Calculated properties

| compound | system | theory | remark | transition-state energy relative to the separately adsorbed reactants [eV] |
|---|---|---|---|---|
| (MeCp)ad + Oad → cyclo[C(CH2)CHCHCHCH]ad + OHad on Ir(100) | - | rev-vdW-DF2 | this method missed its lab check; the barrier may be too low, as DFT didn't follow the whole path | 0.67 |
| ScBr3* + H* → ScBr2* + HBr* step on the (111) surface of Al3Sc, Al/Sc-terminated and precovered with 10.3 H per nm² | slab cell with a surface area of 1.16 nm² | rev-vdW-DF2 | this method missed its lab check on clean surfaces' barriers; the layer rearranges into a higher form than its reference, and a lower one may exist; the path's real top is probably higher; only an estimate, as no saddle converged | 2.36 |